At the r²SCAN+rVV10 level, the reaction O-H* + SiH3(NiPr2) → O-SiH3* + HNiPr2 (first ligand exchange) on hydroxylated m-ZrO2(001) slab carrying 7.5 bridging OH groups per square nanometre (computational cell spanning 1.07 nm^2) (remark: other bonds change too) shows a ZPE correction to the pre-reaction adsorption energy of 0.04 eV and a ΔZPE (separated reactants → separated products) of 0.06 eV.
According to r²SCAN+rVV10, the reaction Si2Cl6 → SiCl3* + SiCl3* (dissociative adsorption; SiCl3 = trichlorosilyl) on Ru(0001)-(2×2)-O surface (0.25 ML, hcp sites) (1.01 nm² simulation cell) (remark: a more strongly bound state lies off this path) has a ZPE correction to the adsorption energy of the unreacted adsorbed state of 0.01 eV.